Crystal & Symmetry & Case & Functional & ¹⁷O isotropic hyperfine coupling constant [MHz] & ¹⁷O anisotropic HFCC A_aniso (A∥ = A_iso + 2A_aniso) [MHz] & ¹⁷O quadrupole coupling constant [MHz] & net unpaired spin inside the atomic Voronoi polyhedron [electrons] \\
\hline
rutile germanium dioxide & P4₂/mnm & Ir_Ge, charge 0, spin 1/2, about D2h symmetry, nucleus: O with 2 Ge at 1.88 Å and 1 Ir at 1.94 Å, 1.94 Å from the atom with the most spin, mean of 2 alike & DD-PBE0 on HSE06 geometries & -6.59 & -14.8 & 6.86 & 0.086 \\